DFT results

[GGA-PBE] NaCa2LaTi4O12 (space group P-42m), +1.6% biaxial strain in the (100) plane: electron effective mass m* = 0.72 m0
[LDA] AlGaIn₂O₆ (space group No. 187), (11-20) biaxial strain, ε_∥ = +2%, ε_⊥ = 0: electron effective mass m* = 0.22 m0